clean Pd(111) surface, surface Pd atom (bonded to 9 Pd, and to W of the adsorbate; 0.1 Å below the adsorbate-free surface's top heavy atom; one of 2 alike) beside the adsorbed product of the step WCl5 → WCl4* + Cl*, at a coverage of 0.95/nm² by PBEsol ΔSCF on r2SCAN+rVV10 geometries (remark: its lab check passed, but had no case like this; the product may have lower forms) -> core-level Pd 3d5/2 binding energy (from the Fermi level, calibrated to one measured line) 335.83 eV, core-level Pd 3d5/2 binding-energy shift (relative to the substrate's own line) 0.74 eV